| Compound | System | Method | Remark | Total energy referenced to the rutile polymorph [meV per formula unit] |
|---|---|---|---|---|
| α-PbO2-type TiO2 with 2 Sc for Ti and 2 Ta for Ti in 8 formula units | lowest arrangement found, stress-free | DFT (LDA) | the same calculation in r2SCAN+rVV10 missed its lab check; these methods wrongly put other TiO2 phases below rutile; the α-PbO2-type cell's phonons weren't tested | -69.3 |
| anatase polymorph of TiO2 with substitution of 1 Ti by La and 1 O by Cl in every 8 formula units | lowest-energy config. found, stress σ = 0 | r2SCAN+rVV10 | this method missed its lab check; the anatase cell is partly reconstructed; these methods wrongly put other TiO2 phases below rutile | 93.9 |